MgZn2O3 (space group Imm2) was studied in AMSET in r²SCAN, where its carrier mobility μ for electrons at 300 K equals 204 cm²/(V s) and its hole mobility μ_h (T = 300 K) equals 12 cm²/(V s). monoclinic La2MnPdO6 (space group P2_1/c, monoclinic) was studied in r2SCAN (remark: the magnetic order is undecided), where its magnetic moment per atom equals 0.00 μB per atom. tetragonal perovskite BTO was studied in r2SCAN, where its D_calc equals 5.97 g/cc, its E_compound − E_competing phases equals -39 meV per atom and its cohesive energy of the solid equals 6.46 eV per atom. As measured, BaTiO3 (P4mm) has a density of 5.9 g/cm³ (single crystal, given as specific gravity). Within HSE06, O on N's site in wurtzite AlN (space group P63mc) is found to have a donor level below the CBM (HSE06) of 0.47 eV, a defect acceptor charge transition level (CTL) relative to E_V from the HSE06 hybrid functional of 5.13 eV and a deepest defect level from the nearest band edge (HSE06) of 0.47 eV.